Calculated properties

| formula | space group | system | functional | surface energy [J/m^2] |
|---|---|---|---|---|
| Al2Si2O7 (001) | C2/c | 8.8 Å film | rigid-ion Morse (force field) | 2.38 |